Computed values

Crystal, Space group, Case, Functional, Result, experiment
rocksalt TmAs, -, -, r2SCAN+D4, formation energy -1.79 eV per atom, formation enthalpy = -72.8 kcal/mol (NaCl structure)
Ba6SbB3S12, P21/c, on the r2SCAN+rVV10 structure, G₀W₀@r2SCAN, theoretical least direct gap 3.99 eV, -